Calculated properties

We ran DD-r²SCANH with spin-orbit coupling on ZrPdSn (No. 216) and found that its excess of the smallest direct bandgap over the fundamental bandgap at the DD-r2SCANH level is 0.69 eV.

We ran DD-r²SCANH with spin-orbit coupling on Rh₂O₃ (rhodium sesquioxide) (No. 60) and found that its excess of the smallest direct bandgap over the fundamental bandgap at the DD-r2SCANH level is 0.00 eV.